Computed values

According to DFT-HSE06, interstitial Pd in InAl7N8 (space group Cm) (an ordered alloy) (remark: a lower state may be missing; this method missed its lab check on levels) has a zero phonon line (electron capture at charge +1) of 2.99 eV, a relaxation energy (electron capture at charge +1) of 0.88 eV, an emission peak if radiative (electron capture at charge +1) of 2.11 eV and an emission width at 300 K (electron capture at charge +1) of 0.61 eV.